compound, space group, method, remark, ΔEf [eV/atom]
BiRuO3, R3c, PBEsol, -, -0.99
PdCoGeSi, Pmn2_1, SevenNet-0 (machine-learned potential), doubtful: it relaxed to a cell whose proportions differ from the given one's by over 8%, -0.42
SnZrS2Se2, P-3m1, PBEsol, doubtful: it includes the strain energy of another functional's geometry, -0.90
Sr2MnVO6, Fm-3m, TPSS, doubtful: it includes the strain energy of another functional's geometry, -2.60
Cs4HfSnCl12 (cesium hafnium tin chloride), R-3m, rSCAN, doubtful: it includes the strain energy of another functional's geometry, -2.05
TlVCSn, P3m1, PBE, -, 0.96
ordered Sn0.2Si0.8C, P3m1, PBE+D3(BJ), doubtful: it includes the strain energy of another functional's geometry, 0.01
InGa3Al2As6 (indium gallium aluminum arsenide), P3m1, PBEsol, -, -0.31